Calculated properties

r2SCAN+rVV10//rev-vdW-DF2 run on Zr(CH3CH(CH2)CH3)F3 adsorbed on Al-terminated D023-ZrAl3(110) (remark: the same calculation in rev-vdW-DF2 missed its lab check) finished: formation energy referenced to solid Zr and gas-phase CH4, HF and H2 = -4.76 eV
r2SCAN+rVV10//rev-vdW-DF2 run on CH2CHCH2 adsorbed on the Si-terminated NiSi2(111) surface precovered with 7.8 Si atoms/nm², simulation cell of 1.15 nm² in the surface plane (remark: the same calculation in rev-vdW-DF2 missed its lab check on clean surfaces; the surface itself rearranges) finished: reaction energy of formation from gaseous CH4 and gaseous H2 = 1.72 eV, weakening of adsorption relative to the clean surface (positive if weaker) = -0.69 eV
r2SCAN+rVV10//rev-vdW-DF2 run on PtO(cod) adsorbed on Pt(111), cod: 1,5-cyclooctadiene (remark: the same calculation in rev-vdW-DF2 missed its lab check) finished: formation energy referenced to solid Pt and gas-phase CH4, H2O and H2 = 8.26 eV
optB88-vdW//rev-vdW-DF2 run on CHCHCHCHC surface species on a Mo5Si3(110) slab with silicon termination (remark: the same calculation in rev-vdW-DF2 missed its lab check) finished: reaction energy of formation from gaseous CH4 and gaseous H2 = 5.41 eV
rev-vdW-DF2 run on Si/Ti-terminated Ti5Si3(0001) surface with adsorbed Ti(CH3C(CH3)O) (remark: this method missed its lab check) finished: formation energy referenced to solid Ti and gas-phase CH4, H2O and H2 = 0.08 eV
optB88-vdW//rev-vdW-DF2 run on H adatom on Al/Rh-terminated RhAl(110) at an initial I coverage of 4.9 nm⁻², simulation cell of 1.01 nm² in the surface plane (remark: the same calculation in rev-vdW-DF2 missed its lab check on clean surfaces) finished: E_form (ref. H2(g)) = -0.27 eV, weakening of adsorption relative to the clean surface (positive if weaker) = 0.16 eV
RPBE//rev-vdW-DF2 run on NH2(ads) on F-precovered Rh(111) with an F areal density of 11.9 × 10^14 cm⁻², simulation cell of 1.01 nm² in the surface plane (remark: the same calculation in rev-vdW-DF2 missed its lab check on clean surfaces; the layer rearranges into a higher form than its reference, and a lower one may exist) finished: reaction energy of formation from gaseous NH3 and gaseous H2 = 0.58 eV, weakening of adsorption relative to the clean surface (positive if weaker) = 0.50 eV
rev-vdW-DF2 run on AlHCp adsorbed on Al/Ru-terminated RuAl(110) (remark: this method missed its lab check; an adsorbate's ring lies on the surface, and has nearly left its metal; some starts fell apart, so it may be short-lived) finished: formation energy E_f with respect to solid aluminum and gaseous CH4 and H2 = 2.99 eV
HISS run on an Al vacancy near the interface of Al2O3 on Al0.25Ga0.75N(0001), 6.0 Å into the Al0.25Ga0.75N from interface 1, the Ga face, (0001), of Al0.25Ga0.75N against Al2O3, at a site bonded to 4 N, Fermi level at the VBM of Al0.25Ga0.75N, against fcc Al (remark: one site in one model; a hybrid's energy for a metal is a doubtful reference; not checked against measurements) finished: formation energy, charge state 0 = 10.15 eV, formation energy, charge state -1 = 11.99 eV, formation energy, charge state -2 = 14.51 eV, formation energy, charge state -3 = 17.46 eV
r2SCAN+rVV10//rev-vdW-DF2 run on CoCl on Co/Si-terminated CoSi(100) with 6.8 preadsorbed CH3 per nm², simulation cell of 1.17 nm² in the surface plane (remark: the same calculation in rev-vdW-DF2 missed its lab check on clean surfaces; the energy of spin polarization is rev-vdW-DF2's; the layer rearranges into a higher form than its reference, and a lower one may exist; the slab's lower magnetic state isn't used) finished: formation energy E_f with respect to solid cobalt and gaseous HCl and H2 = -0.54 eV, weakening of adsorption relative to the clean surface (positive if weaker) = 0.13 eV
HSE run on O vacancy near the interface of orthorhombic Hf0.5Zr0.5O2(100) on amorphous Al2O3, 5.1 Å into the amorphous Al2O3 from interface 1, at a site bonded to 3 Al, Fermi level at the VBM of orthorhombic Hf0.5Zr0.5O2, against O2 molecules (remark: one site in one model; a nearby site is lower; a lower state of another sort isn't counted; a lower structure may be missing; not checked against measurements) finished: formation energy, charge state +2 = -2.26 eV
DD-PBE0 run on F interstitial in 3:1:1 (In:Ga:Zn) amorphous In-Ga-Zn oxide, site where it relaxes to a fluoride ion in the -1 charge state, d(F–In) = 2.24, 2.34, 2.47 Å, EF = EC, μ_F = ½E(F2) (remark: a learned potential made the glass; not checked against measurements; one site in one model) finished: formation energy of the defect in the -1 charge state = -3.39 eV
HSE run on interstitial O near the Si4O5N2/Si(001) interface, 5.4 Å into the Si from interface 1, bonded to 2 Si at charge 0, Fermi level at the VBM of Si, against O2 molecules (remark: one site in one model; not checked against measurements) finished: formation energy, charge state 0 = -2.92 eV
rev-vdW-DF2 run on SiHBr2/W(110) (remark: this method missed its lab check; some starts fell apart, so it may be short-lived) finished: formation energy taking HBr(g), SiH4(g) and H2(g) as reference states = -3.98 eV
optB88-vdW//rev-vdW-DF2 run on CH3O adsorbed on Ru(10-15) precovered with 1.2 dmpd per nm², 1.69 nm² cell, dmpd: 2,4-dimethylpentadienyl (remark: the same calculation in rev-vdW-DF2 missed its lab check on clean surfaces) finished: formation energy taking CH4(g), H2O(g) and H2(g) as reference states = -0.02 eV
r2SCAN+rVV10//rev-vdW-DF2 run on atomic H adsorbed on Ni-terminated δ-Ni2Si(100) (axes b < a < c) precovered with 11.5 H per nm², simulation cell of 1.05 nm² in the surface plane (remark: the same calculation in rev-vdW-DF2 missed its lab check on clean surfaces) finished: E_form (ref. H2(g)) = 0.00 eV, weakening of adsorption relative to the clean surface (positive if weaker) = 0.35 eV
r²SCAN run on N on O's site near the interface of amorphous Al2O3 on amorphous InGaZnO4, 6.6 Å into the amorphous InGaZnO4 from interface 2, at a site bonded to 2 Ga + 1 In + 1 Zn, Fermi level at the VBM of amorphous InGaZnO4, against N2 molecules and O2 molecules (remark: one site in one model; includes a wider rearrangement of the stack; not converged with the cell's size; an unsure charge correction; not checked against measurements) finished: formation energy, charge state +5 = -1.33 eV, formation energy, charge state +4 = -0.19 eV, formation energy, charge state +3 = 1.58 eV
optB88-vdW//rev-vdW-DF2 run on single H atom on the (110) facet of NiAl terminated by both Al and Ni, precovered with 8.5 H per square nanometre, simulation cell of 1.64 nm² in the surface plane (remark: the same calculation in rev-vdW-DF2 missed its lab check on clean surfaces) finished: E_form (ref. H2(g)) = -0.04 eV
r2SCAN+rVV10//rev-vdW-DF2 run on Ni(tmeda)(C2H5)Cl adsorbed on Ni(111), tmeda: tetramethylethylenediamine (remark: the same calculation in rev-vdW-DF2 missed its lab check; some starts fell apart, so it may be short-lived) finished: E_f [Ni(s)/CH4(g)/NH3(g)/HCl(g)/H2(g) references] = 5.21 eV
HSE run on H interstitial in 4:1:1 (In:Sn:Zn) amorphous In-Sn-Zn oxide, mean over 3 sites with 2 In around the hydroxyl's O, Fermi level at the conduction band minimum, against ½H2 (remark: a learned potential made the glass; not checked against measurements) finished: formation energy of the defect in the +1 charge state = -1.00 eV
optB88-vdW//rev-vdW-DF2 run on CH2NH2 adsorbed on Al/Cu-terminated η2-CuAl(001) (axes b < c < a) (remark: the same calculation in rev-vdW-DF2 missed its lab check) finished: formation energy taking CH4(g), NH3(g) and H2(g) as reference states = -0.29 eV
rev-vdW-DF2 run on CH3CH(CH2)NCHCH adsorbed on the NiSi (010) facet terminated by nickel and silicon (b axis shortest, c axis longest) (remark: this method missed its lab check) finished: formation energy taking CH4(g), NH3(g) and H2(g) as reference states = 3.12 eV
HISS run on Ga-site vacancy close to the Al2O3/In0.5Ga0.5As(001) interface (As-terminated substrate), 5.4 Å into the In0.5Ga0.5As from interface 1, the upper As-terminated (001) face of In0.5Ga0.5As against Al2O3, at a site bonded to 4 As, Fermi level at the VBM of In0.5Ga0.5As, against α-Ga (remark: one site in one model; not converged with the cell's size; a hybrid's energy for a metal is a doubtful reference; not checked against measurements) finished: formation energy, charge state -1 = 4.14 eV
HSE run on an As vacancy near the interface of pseudomorphic In0.5Ga0.5As on InP(001), 3.7 Å into the In0.5Ga0.5As from interface 1, at a site bonded to 2 Ga + 2 In, Fermi level at the VBM of In0.5Ga0.5As, against grey As (remark: one site in one model; not converged with the cell's size; not checked against measurements) finished: formation energy, charge state -1 = 3.61 eV
HISS run on near-interface Ge vacancy, SiO2 on relaxed (001) Si0.25Ge0.75, interface 2, 9.0 Å into the Si0.25Ge0.75, site coordinated by 3 Ge and 1 Si, Fermi level at the valence-band maximum of Si0.25Ge0.75, relative to Ge (remark: one site in one model; not checked against measurements) finished: formation energy, charge state -4 = 7.80 eV
RPBE//rev-vdW-DF2 run on CHCHCHC adsorbed on Ru/Si-terminated CsCl-type RuSi(110) precovered with 14.4 Si per nm², 0.97 nm² cell (remark: the same calculation in rev-vdW-DF2 missed its lab check on clean surfaces; the surface itself rearranges) finished: reaction energy of formation from gaseous CH4 and gaseous H2 = 5.67 eV, weakening of adsorption relative to the clean surface (positive if weaker) = -0.95 eV
HSE run on Ga vacancy near the interface of SiO2 on polar Al0.25Ga0.75N, 3.9 Å into the Al0.25Ga0.75N from interface 2, the N face, (000-1), of Al0.25Ga0.75N against SiO2, at a site bonded to 4 N, Fermi level at the VBM of Al0.25Ga0.75N, against α-Ga (remark: one site in one model; the defect moves or rebonds away from this site; includes a wider rearrangement of the stack; not converged with the cell's size; a hybrid's energy for a metal is a doubtful reference; not checked against measurements) finished: formation energy, charge state +4 = 3.65 eV
HSE06 (relaxed in HSE06) run on interstitial Cl in amorphous InGaZnO4 of low density (4.75 g/cm³), at a site where it rests at charge -1 as a chloride ion, with Cl bonded to Zn at 2.42 Å, In at 2.66 Å, Fermi level at the conduction band minimum, against ½Cl2 (remark: a learned potential made the glass; not checked against measurements; one site in one model; includes a lasting rearrangement of the glass) finished: formation energy of the defect in the -1 charge state = -1.77 eV
optB88-vdW//rev-vdW-DF2 run on Zr(MeCp)(CH3) adsorbed on Si-terminated ZrSi2(021) (axes c < a < b) (remark: the same calculation in rev-vdW-DF2 missed its lab check) finished: formation energy E_f with respect to solid zirconium and gaseous CH4 and H2 = 3.88 eV
HSE run on interstitial F in amorphous In-Zn oxide (In:Zn = 1:1), mean over 3 sites with 1 In + 1 Zn around the defect's anion, Fermi level at the conduction band minimum, against ½F2 (remark: a learned potential made the glass; not checked against measurements) finished: formation energy of the defect in the -1 charge state = -2.82 eV
rev-vdW-DF2 run on chemisorbed H atom on cyclopentadienyl-modified Ir(111) (1.9 ligands/nm²), simulation cell of 1.61 nm² in the surface plane (remark: this method missed its lab check on clean surfaces; the layer has a lower arrangement that the search missed) finished: E_form (ref. H2(g)) = -0.52 eV
RPBE on r2SCAN geometries run on orthorhombic TiSi2 [No. 63], neutral vacancy on the titanium sublattice (VTi) (remark: not checked against measurements) finished: formation energy referenced to bulk Ti = 2.59 eV